| formula | system | theory | remark | core-level C 1s binding-energy shift (relative to C bonded to 3 H and N in gaseous Mo(NMe2)4) [eV] |
|---|---|---|---|---|
| α-cristobalite SiO2(101) with 4.9 single silanols per nm² | C atom (in C4H13MoN2; bonded to 3 H and N; 2.5 Å above the adsorbate-free surface's top heavy atom; one of 2 alike) of the adsorbed product of the step O-Mo(NMe2)3* → O-MoH(NMe2)2* + MeN=CH2 (earlier: Mo(NMe2)4 binds at O-H and loses NMe2 as HNMe2), coverage 0.61 per nm² | PBEsol ΔSCF on r2SCAN+rVV10 geometries | not checked against measurements; not fully relaxed in its magnetic state; the product may have lower forms | 0.95 |